Calculated properties

At the r2SCAN level, TiO<sub>2</sub> on top of GaN (remark: a learned potential made the glass) shows a gate dielectric density of 3.211 g cm⁻³ and an electronic dielectric constant of the gate insulator of 4.547.
At the r2SCAN with spin–orbit coupling level, conduction electrons in Ni3Ti-type TiPt<sub>3</sub> (remark: The undoped crystal's own electrons and holes change the coefficient by 10 μV/K or more up to 10²¹ per cm³ at 300 K, up to 10²¹ at 600 K and up to 10²¹ at 900 K, and the second set's often at heavier doping and lower temperature too. Those values, of which some even have their sign reversed, hang on the overlap, and on giving electrons and holes the same relaxation time) shows a thermoelectric power at 900 K and a carrier density of 1e+21 cm⁻³ of 8 μV K⁻¹.
At the r2SCAN level, YCoAl<sub>2</sub> (space group Cmmm, no. 65) (remark: The state that began with all its spins parallel has lost its moments, and lies 66 meV per spin above this order in r2SCAN, which is far less than parallel spins do in the model. So its spins don't follow the model, and none of these values can be relied on) shows a Néel point of 553 K and a maximum magnon velocity of 230 km s⁻¹.
According to r2SCAN, PtGeSb (space group P21/c) has an electric field gradient V<sub>zz</sub> at Ge of -12.2 ×10²¹ V/m², a magnitude of e²qQ/h at the Ge site of 57.6 MHz and a position of the highest-frequency peak in the germanium NQR spectrum of 8.79 MHz.